Calculated properties

Compound, Space group, Case, Functional, Remark, Result
sodium hydrogen sulfide, Aem2, on the lattice of AgHS, rSCAN, -, hole effective mass (harmonic mean over directions) 1.159 m0
As2BiCd4K4Sb, I4mm, -, OFR2, doubtful: the gap is so narrow that the bands may be inverted, hole effective mass (harmonic mean over directions) 0.114 m0
HNbS2, R3m, -, EV93, -, hole effective mass (harmonic mean over directions) 1.049 m0
Cd5Mg2Te7, R3m, +2.25% biaxial strain in the (0001) plane, r²SCAN, -, hole effective mass (harmonic mean over directions) 0.296 m0; strain energy per atom 7.320 meV atom⁻¹; ⟨σ_∥⟩ (tension positive) 1.540 GPa
C26H16O2, P21/c, +1% biaxial strain in the (010) plane, rVV10, -, hole effective mass (harmonic mean over directions) 1.849 m0; strain energy per atom 0.001 meV atom⁻¹; ⟨σ_∥⟩ (tension positive) 0.200 GPa
BrF2NaSn, P21/m, on the lattice of NaSnF2Cl, PBEsol, -, hole effective mass (harmonic mean over directions) 1.141 m0
C10H12As2O4, P-1, -, MGGAC, doubtful, hole effective mass (harmonic mean over directions) 5.380 m0
C8H12O4, P-1, at 2 GPa, rVV10, doubtful, hole effective mass (harmonic mean over directions) 2.260 m0
C14H16Cl2N2O6, P-1, at 2 GPa, r2SCAN+D3(BJ), doubtful, hole effective mass (harmonic mean over directions) 4.075 m0
C18H10Cl2O2Te2, P-1, -, r2SCAN+rVV10, doubtful, hole effective mass (harmonic mean over directions) 3.324 m0
carbon dioxide, P42/mnm, at 4 GPa, r2SCAN+D3(BJ), doubtful: two programs disagree under rVV10, hole effective mass (harmonic mean over directions) 2.127 m0
AsCu2K4Sb, Amm2, -3% uniaxial strain along [100], r²SCAN, -, hole effective mass (harmonic mean over directions) 1.736 m0
Br6HfHg3Se2, P21/c, +2.25% shear strain between [100] and [010], PBEsol, -, hole effective mass (harmonic mean over directions) 1.188 m0; strain energy per atom 0.502 meV atom⁻¹; shear component of the stress tensor 0.279 GPa
AlBIn2N4, Pm, -, PBEsol, -, hole effective mass (harmonic mean over directions) 0.351 m0
AsBa2BiPb, Cmc21, -, EV93, doubtful: the gap is so narrow that the bands may be inverted, hole effective mass (harmonic mean over directions) 0.399 m0
HfO5SeZr, Pm, "-1.5% uniaxial strain along [010], other dimensions held", MVS, doubtful, hole effective mass (harmonic mean over directions) 0.604 m0